First-principles data

1. orthorhombic Er₂Al₃N₅ [Cmc2₁, no. 36], spin polarisation off: r2SCAN meta-GGA V/N 12.4 Å³/atom
2. Cu2FeGa3O8 [C2/m]: r²SCAN+U V/N 10.3 Å³/atom
3. GaMoSbSe5 [P1]: r²SCAN+rVV10 V/N 24.7 Å³/atom
4. orthorhombic ThZr₃Pt₄ [Pmc2₁, no. 26]: r2SCAN meta-GGA V/N 20.5 Å³/atom
5. triclinic BiCrBPTe₆ [P1, no. 1]: r²SCAN+rVV10 V/N 29.2 Å³/atom
6. tetragonal Sn₂SiO₄ [I4₁/amd, no. 141]: r²SCAN+rVV10 V/N 17.2 Å³/atom
7. SrSiAs2 [I-42d]: r2SCAN meta-GGA V/N 25.5 Å³/atom
8. monoclinic AgMnFeO₄ [P2/m, no. 10]: r²SCAN+U V/N 13.1 Å³/atom